Calculated properties

With optB88-vdW//rev-vdW-DF2, we obtain for the (101) surface plane of Rh2Si in No. 62 (outer planes as cut: Rh/Rh/Rh/Si at depths of 0.0/0.2/0.4/0.7 Å, number 2 by rising energy of 2 such terminations, which differ deeper down, axes: 5.5 × 3.9 × 7.4 Å) (remark: not checked against measurements) a work function Φ of 5.00 eV.
With optB88-vdW//rev-vdW-DF2, we obtain for the (10-12) surface plane of vanadium disilicide in No. 180 (outer planes as cut: VSi/V/VSi/Si at depths of 0.0/0.4/0.8/1.2 Å) (remark: not checked against measurements) a work function Φ of 4.26 eV. Experiment gives VSi2 (P6222) a work function of 3.2 eV (298 K).
With RPBE on rescaled PBEsol geometries, we obtain for the crystal surface cut parallel to the (11 -1 1) plane of rhodium in No. 225 (miscut from (100), without reconstruction) (remark: not checked against measurements) a work function Φ of 4.80 eV.
With DFT-PBEsol, we obtain for the (110) surface plane of copper in No. 225 (no reconstruction) (remark: not checked against measurements) a work function Φ of 4.49 eV. As measured, it has a work function of 4.7 eV (fcc, (110) face).
Calculations on the (102) surface plane of dinickel silicide in No. 62 (outer planes as cut: Ni2/Ni2/Ni/Ni at depths of 0.0/0.3/0.8/1.2 Å, axes: 5.0 × 3.7 × 7.0 Å) with r2SCAN+rVV10//rev-vdW-DF2 (remark: not checked against measurements) yield a work function Φ of 4.86 eV. When Ni2Si (Pnma) is measured, the work function is 4.79 eV (polycrystal).
Calculations on the (111) surface plane of rhodium silicide in No. 62 (outer planes as cut: Si/Rh/Rh/Si at depths of 0.0/0.8/1.1/1.9 Å, axes: 5.6 × 3.1 × 6.4 Å) with rev-vdW-DF2 (remark: not checked against measurements; the surface reconstructs far from this termination) yield a work function Φ of 4.95 eV.
Calculations on the (101) surface of PtSi in Pnma (outer planes as cut: Pt/Pt/Pt2/Si at depths of 0.0/0.1/1.6/1.8 Å, axes: 5.7 × 3.6 × 6.0 Å) with RPBE//rev-vdW-DF2 (remark: not checked against measurements) yield a work function Φ of 4.38 eV. In experiments on PtSi (Pnma), the work function is 4.97 eV.
Calculations on the (100) surface of NiSi in Pnma (outer planes as cut: Ni/Ni/Si/Si at depths of 0.0/0.1/1.0/1.7 Å, axes: 5.2 × 3.4 × 5.6 Å) with optB88-vdW//rev-vdW-DF2 (remark: not checked against measurements) yield a work function Φ of 5.00 eV. As measured, NiSi (Pnma) has a work function of 4.84 eV.
Calculations on the (10-10) surface plane of WAl5 in No. 182 (outer planes as cut: Al4/Al3W/Al3W/Al4 at depths of 0.0/1.4/2.8/4.2 Å) with RPBE//rev-vdW-DF2 (remark: not checked against measurements) yield a work function Φ of 3.73 eV.
Calculations on the (021) surface plane of zirconium disilicide in No. 63 (outer planes as cut: Si/Si/Si/Si at depths of 0.0/0.4/1.3/1.6 Å, axes: 3.7 × 14.8 × 3.7 Å) with rev-vdW-DF2 (remark: not checked against measurements; the surface reconstructs far from this termination) yield a work function Φ of 4.92 eV. When ZrSi2 (Cmcm) is measured, the work function is 3.95 eV.
With optB88-vdW//rev-vdW-DF2, we obtain for the (110) surface plane of CuAl in No. 12 (outer planes as cut: Al/Cu/Cu/Cu at depths of 0.0/0.2/0.6/1.0 Å, axes: 12.1 × 4.1 × 6.9 Å) (remark: not checked against measurements) a work function Φ of 4.60 eV.
With RPBE//rev-vdW-DF2, we obtain for the (301) surface plane of cobalt monosilicide in No. 198 (outer planes as cut: Co/Co/Co/Co at depths of 0.0/0.2/0.3/0.5 Å) (remark: not checked against measurements) a work function Φ of 4.22 eV. Experimentally, CoSi (P213) has a work function of 4.87 eV (polycrystal).
Calculations on the (100) surface plane of IrAl in No. 221 (outer planes as cut: Al/Ir/Al/Ir at depths of 0.0/1.5/3.0/4.5 Å) with rev-vdW-DF2 (remark: not checked against measurements) yield a work function Φ of 4.53 eV.
With RPBE on rescaled PBEsol geometries, we obtain for the crystal surface cut parallel to the (3 3 -1) plane of ruthenium aluminide in No. 221 (unreconstructed stepped surface with (110) terraces, edge termination ranked second in stability by PBEsol at midpoint chemical potentials, minimum coordination number 7 (on Ru), Al-deficient by 0.5 atoms per period vs. bulk and terraces) (remark: not checked against measurements) a work function Φ of 4.57 eV.
Calculations on the (130) surface plane of scandium monosilicide in No. 63 (outer planes as cut: Sc/Si/Si/Sc at depths of 0.0/0.4/1.7/2.1 Å, axes: 4.0 × 9.9 × 3.7 Å) with r2SCAN+rVV10//rev-vdW-DF2 (remark: not checked against measurements) yield a work function Φ of 3.24 eV.
Calculations on the (211) surface plane of copper dialuminide in No. 140 (outer planes as cut: Cu/Cu/Al/Al at depths of 0.0/1.2/1.4/1.7 Å, axes: 6.0 × 6.0 × 4.9 Å) with rev-vdW-DF2 (remark: not checked against measurements) yield a work function Φ of 4.29 eV.
With optB88-vdW//rev-vdW-DF2, we obtain for the (110) surface plane of titanium disilicide in No. 70 (outer planes as cut: Si2/Si2/Ti2/Si2 at depths of 0.0/0.7/1.4/2.1 Å, axes: 4.8 × 8.3 × 8.5 Å) (remark: not checked against measurements) a work function Φ of 4.54 eV. As measured, TiSi2 (Fddd) has a work function of 3.95 eV.
With RPBE//rev-vdW-DF2, we obtain for the (10-12) surface plane of niobium disilicide in No. 181 (outer planes as cut: Nb/Nb/Si/Si at depths of 0.0/0.4/0.5/0.8 Å) (remark: not checked against measurements) a work function Φ of 3.58 eV. As measured, NbSi2 (P6222) has a work function of 4.34 eV.
With r2SCAN+rVV10//rev-vdW-DF2, we obtain for the (10-12) surface plane of tantalum disilicide in No. 181 (outer planes as cut: TaSi/Si/Si/Si at depths of 0.0/0.4/0.8/0.9 Å) (remark: not checked against measurements) a work function Φ of 4.43 eV. Measurements on TaSi2 (P6222) find a work function of 4.71 eV (298 K).
Calculations on the (103) surface plane of zirconium trialuminide in No. 139 (outer planes as cut: Al/Al/Al/Al at depths of 0.0/0.4/0.8/1.2 Å, number 2 by rising energy of 2 such terminations, which differ deeper down, axes: 4.0 × 4.0 × 17.3 Å) with RPBE//rev-vdW-DF2 (remark: not checked against measurements) yield a work function Φ of 4.02 eV. As measured, ZrAl3 (phase not stated) has a work function of 3.31 eV (1400 K, approximate).
With RPBE//rev-vdW-DF2, we obtain for the (201) surface plane of hafnium monosilicide in No. 62 (outer planes as cut: HfSi/Si/Si/HfSi at depths of 0.0/0.6/0.9/1.6 Å, axes: 6.9 × 3.8 × 5.2 Å) (remark: not checked against measurements) a work function Φ of 3.85 eV.
Calculations on the (0001) surface plane of molybdenum phosphide in No. 187 (WC-type structure, 15.9 Å slab, with a stepped cut in a cell of 3.24 × 5.60 Å) with DFT-r2SCAN yield a work function Φ of 5.45 eV.
With RPBE//rev-vdW-DF2, we obtain for the (210) surface plane of cobalt disilicide in No. 225 (outer planes as cut: Si2/Co/Si2/Co at depths of 0.0/0.6/1.2/1.8 Å) (remark: not checked against measurements) a work function Φ of 4.84 eV. Experiment gives CoSi2 (Fm-3m) a work function of 4.4 eV (approximate mid-value of reported values).
With r2SCAN+rVV10, we obtain for 1 ML pseudomorphic Cu/Co(0001) (remark: the added element's arrangement is assumed) a work function Φ of 5.11 eV.